First-principles data

We ran r2SCAN on ordered Ba<sub>0.5</sub>Ca<sub>0.5</sub>Ga<sub>2</sub>O<sub>4</sub> (Imm2, No. 44) and found that its Pugh's ratio B/G is 2.05, its compressional wave velocity is 5.52 km/s, its v<sub>t</sub> is 3.00 km/s, its mean sound velocity v<sub>m</sub> is 3.35 km/s, its Debye temperature θ<sub>D</sub> is 414 K and its minimal lattice thermal conductivity (k<sub>min</sub>) is 1.1 W/(m·K). We ran r2SCAN on ordered Mg<sub>0.5</sub>Zn<sub>0.5</sub>S (Cm, No. 8) and found that its band gap E<sub>g</sub> neglecting spin-orbit coupling (r2SCAN) is 3.25 eV. We ran r2SCAN on TiNbRu (Cmcm, No. 63) and found that its NN Ti–Ru separation is 2.66 Å and its distance between nearest niobium atoms is 2.71 Å. When YHf<sub>2</sub>Cu<sub>4</sub>Si<sub>4</sub> (Immm, No. 71) is calculated with r2SCAN, the E<sub>form</sub> is -0.58 eV per atom. When 193Ir Mössbauer spectroscopy of NbIrP (P-62m, No. 189) is calculated with r2SCAN, the Ir IS vs. Ir metal is -0.38 mm/s. We ran r2SCAN+U shifted to the HSE06 gap on SrLaMnTaO6 (Pc) and found that its refractive index at 589 nm at 16° to the c axis is 2.09, its RI at 589 nm (along b) is 2.10 and its 589 nm refractive index along an indicatrix axis inclined at 19° to a is 2.11. When TaSe<sub>2</sub> (tantalum(IV) selenide) (Pm, No. 6) is calculated with r2SCAN+rVV10, the elastic constant C<sub>11</sub> is 169 GPa, the elastic constant C<sub>12</sub> is 52.7 GPa, the elastic constant C<sub>13</sub> is 8.2 GPa, the elastic constant C<sub>22</sub> is 172 GPa, the elastic constant C<sub>23</sub> is 8.2 GPa and the elastic constant C<sub>33</sub> is 46.2 GPa. When Ca<sub>2</sub>PtZn (Amm2, No. 38) is calculated with r2SCAN, the mean Bader atomic volume of calcium is 15.5 Å³, the mean Bader atomic volume of platinum is 38.1 Å³ and the mean Bader atomic volume of zinc is 28.4 Å³. When GeO (germanium(II) oxide) (Pmn2<sub>1</sub>, No. 31) is calculated with r2SCAN+rVV10 shifted to the HSE06 gap, the theoretical excess of the optical onset over the energy gap is 0.93 eV, the threshold energy for direct absorption of 10 per micrometer is 3.32 eV, the α<sub>dir</sub>(589 nm) is 0.00 per μm and the theoretical maximum power conversion efficiency of a 0.5 μm thick solar cell from direct absorption is 6.6 %. We ran r2SCAN+rVV10 on CsGdPo<sub>2</sub> (R-3m, No. 166) and found that its occupation n_6p per Po atom is 4.8 and its mean energy of the filled polonium 6p states measured from the valence band edge is -1.60 eV. We ran r2SCAN+U on brownmillerite Sr<sub>2</sub>Mn<sub>2</sub>O<sub>5</sub> (Ima2, No. 46) and found that its mean net atomic charge of Sr from Bader analysis is 1.60 e, its mean net atomic charge of Mn from Bader analysis is 1.74 e and its mean net atomic charge of O from Bader analysis is -1.34 e. When CH<sub>7</sub>N<sub>9</sub> (P2<sub>1</sub>/c, No. 14) is calculated with r2SCAN+rVV10, the density of states effective mass for electrons is 10 m0, the effective conduction band density of states (300 K) is 8.5e+20 per cm³, the energy of the next conduction band above the lowest one is 0.00 eV, the hole eff. mass is 16 m0, the m<sub>dh</sub>* is 14 m0 and the N<sub>V</sub> (300 K) is 1.4e+21 per cm³. We ran r2SCAN on Zr<sub>2</sub>Cd (I4/mmm, No. 139) and found that its spectral width of the hyperbolic regime is 0.00 eV and its average interband contribution to Im(ε) in the 800–2500 nm range is 39. We ran r2SCAN on MoMn<sub>5</sub> (F-43m, No. 216) and found that its Re(ε) at 633 nm is -2.5 and its imaginary part of the dielectric constant at a wavelength of 633 nm is 39. We ran r2SCAN+rVV10 on PaSnI<sub>6</sub> (C2/m, No. 12) and found that its electron effective mass at 14° from [10−1] is 1.5 m0 and its electron effective mass at 14° from [101] is 12 m0. When RaMg<sub>2</sub>Se<sub>3</sub> (Immm, No. 71) is calculated with r2SCAN+rVV10, the b-axis hole mass m<sub>h</sub>,b is 0.25 m0, the hole effective mass along the c axis is 0.72 m0 and the m*<sub>h</sub>,a is 1.1 m0. We ran r2SCAN on NiPd<sub>4</sub>Pt<sub>2</sub> (Cmmm, No. 65) and found that its Drude plasma frequency is 5.78 eV, its Fermi-surface rms average of v<sub>F</sub> is 4.14 ×10⁵ m/s, its interconnect figure of merit ρλ is 7.18 ×10⁻¹⁶ Ω m², its minimum unscreened plasma frequency is 4.13 eV, its Drude plasma energy (maximum over directions) is 6.57 eV and its product of bulk resistivity and mean free path (ρ<sub>0λ</sub>) along the optimal axis is 5.76 ×10⁻¹⁶ Ω m². We ran r2SCAN shifted to the HSE06 gap with spin–orbit coupling on Rb<sub>3</sub>Ca<sub>2</sub>I<sub>2</sub>Cl<sub>5</sub> (I4/mmm, No. 139) and found that its threshold energy for direct absorption of 1 per micrometer is 5.14 eV, its theoretical excess of the optical onset over the energy gap is 0.17 eV, its threshold energy for direct absorption of 10 per micrometer is 5.76 eV, its α<sub>dir</sub>(589 nm) is 0.00 per μm and its theoretical maximum power conversion efficiency of a 0.5 μm thick solar cell from direct absorption is 0.0 %. We ran r2SCAN on Y<sub>2</sub>Ni<sub>2</sub>In (P4/mbm, No. 127) and found that its Re(ε) at 633 nm is -4.6 and its imaginary part of the dielectric constant at a wavelength of 633 nm is 19. We ran r2SCAN on ordered BaHf<sub>0.5</sub>Ti<sub>0.5</sub>O<sub>3</sub> (Fm-3m, No. 225) and found that its theoretical E<sub>g</sub>^dir is 2.90 eV and its theoretical SOC-corrected band gap is 2.87 eV. Experimentally, BaHf0.5Ti0.5O3 (alloy, amorphous) has an optical gap of 4.6 eV (film, direct allowed transition fit, spectroscopic ellipsometry). We ran r2SCAN+U on NaCrF<sub>4</sub> (P2<sub>1</sub>/c, No. 14) and found that its m*<sub>h</sub>,a is 8.2 m0. We ran r2SCAN on Zr<sub>6</sub>AlSe<sub>2</sub> (Pnnm, No. 58) and found that its zz component of the Al electric-field-gradient tensor in its principal axis system is -1.18 ×10²¹ V/m², its η<sub>Q</sub>(Al) is 0.65, its Al quadrupolar coupling magnitude is 4.19 MHz and its highest NQR transition frequency for Al is 1.17 MHz. When ScAuGa (P-6m2) is calculated with r2SCAN, the interband imaginary permittivity ε″ at 0.5 eV is 33, the interband imaginary permittivity ε″ at 0.75 eV is 28, the interband imaginary permittivity ε″ at 1 eV is 29, the interband imaginary permittivity ε″ at 1.25 eV is 23, the interband imaginary permittivity ε″ at 1.5 eV is 22 and the interband imaginary permittivity ε″ at 2 eV is 20. When cubic silver(I) molybdate is calculated with r2SCAN, the pressure coefficient of the band gap dE_g/dP is 3.2 meV/GPa, the theoretical bandgap volume deformation potential α<sub>V</sub> is -0.27 eV, the theoretical a<sub>V</sub> (lowest direct gap) is -0.27 eV and the bulk modulus of elasticity is 84.5 GPa. When Y<sub>3</sub>GaC<sub>3</sub> (Pmma, No. 51) is calculated with r2SCAN, the elastic constant C<sub>44</sub> is 51.5 GPa, the elastic constant C<sub>55</sub> is 52.8 GPa and the elastic constant C<sub>66</sub> is 48.1 GPa. We ran r2SCAN on YHf<sub>2</sub>Pd<sub>9</sub> (P4/mmm, No. 123) and found that its Y 4d PDOS at E<sub>F</sub> (states/eV/Y atom) is 0.14, its Hf 5d PDOS at E<sub>F</sub> (states/eV/Hf atom) is 0.18 and its Pd 4d PDOS at E<sub>F</sub> (states/eV/Pd atom) is 0.022. We ran r2SCAN+U on LaMoO<sub>4</sub> (C2/c, No. 15) and found that its hole effective mass m<sub>h</sub>* at 3° from [100] is 17 m0 and its b-axis hole mass m<sub>h</sub>,b is 23 m0. When Rb<sub>2</sub>BeGeCl<sub>6</sub> (R3m, No. 160) is calculated with HSE06, the theoretical E<sub>g</sub>^dir is 4.63 eV and the theoretical SOC-corrected band gap is 4.46 eV. We ran HSE06 on Ra<sub>4</sub>CaU<sub>3</sub>O<sub>12</sub> (C2/m, No. 12) and found that its theoretical VBM–CBM gap is 2.05 eV. When Tl<sub>2</sub>SrVCl<sub>6</sub> (R-3, No. 148) is calculated with r2SCAN+U+rVV10, the mean Bader atomic volume of thallium is 32.6 Å³, the mean Bader atomic volume of strontium is 18.3 Å³, the mean Bader atomic volume of vanadium is 11.2 Å³ and the mean Bader atomic volume of chlorine is 30.8 Å³. When LaRu<sub>2</sub> (P6<sub>3</sub>/mmc, No. 194) is calculated with r2SCAN, the distance between nearest ruthenium atoms is 2.62 Å and the NN La–Ru separation is 3.13 Å. When NiScF<sub>6</sub> (R-3, No. 148) is calculated with r2SCAN+U, the Sc quadrupolar coupling magnitude is 1.73 MHz, the highest NQR transition frequency for Sc is 0.371 MHz, the zz component of the F electric-field-gradient tensor in its principal axis system is 10.8 ×10²¹ V/m² and the η<sub>Q</sub>(F) is 0.08.